First-principles data

1. Co7Si (#225), Ge_Si center, 1 in every 4 substituted: r²SCAN (remark: doubtful) substitution energy 0.82 eV
2. FeSb2O6, film, in (100) orientation,, ~9 Å thick, outermost O replaced by Se: LDA total magnetic moment per atom 0.43 μB/atom
3. β-Cr2N (#162), Al_Cr center, 1 in every 18 substituted: GGA-PBEsol density of electronic states g(E) within roughly 0.4 eV on either side of the Fermi level 0.990 states/eV per atom
4. Hf2ZnIn (110) surface (#123), 8.5 Å thick film: MS-PBEl (remark: doubtful: it includes the strain energy of another functional's geometry) surface energy σ 1.52 J/m²
5. BeCdSe2 (#33): r²SCAN theoretical largest gap near E_F 2.385 eV, theoretical highest occupied to lowest unoccupied eigenvalue gap 2.385 eV
6. AuCu2Sn4, film, in (0001) orientation,, ~9 Å thick, indexed on the ordered crystal's axes, outermost Sn replaced by Bi: HSEsol theoretical band gap E_g 0.00 eV
7. BaMnP (100) surface (#129), 5.7 Å thick film: r²SCAN density of electronic states g(E) within roughly 0.2 eV on either side of the Fermi level 0.479 states/eV per atom, near-E_F spin polarization -26.29 %, highest spin magnetic moment among all atomic sites 3.098 μ_B
8. In5Te2SeS2 (11-20) surface (#166), 8.3 Å thick film: rev-vdW-DF2 electron work function 4.42 eV
9. ZnAl2SnO6 (#146), neutral V_O center (site 1 of 2), 40-atom simulation cell, with respect to the elemental phases: mBEEF (remark: doubtful: it includes the strain energy of another functional's geometry) formation energy 5.67 eV
10. MnGaGe (#129), Cd_Ge center, 1 in every 8 substituted: r²SCAN (remark: doubtful: it includes the strain energy of another functional's geometry) substitution energy 0.76 eV
11. LaCoPoO6 (#149), neutral He_i center, calculated in a cell of 27 atoms: HSE12 theoretical largest gap near E_F 3.420 eV, theoretical highest occupied to lowest unoccupied eigenvalue gap 3.420 eV
12. Ti4AuGa3 (#123), In_Ga center (site 2 of 2), 1 in every 12 substituted: r²SCAN density of electronic states g(E) within roughly 0.4 eV on either side of the Fermi level 0.736 states/eV per atom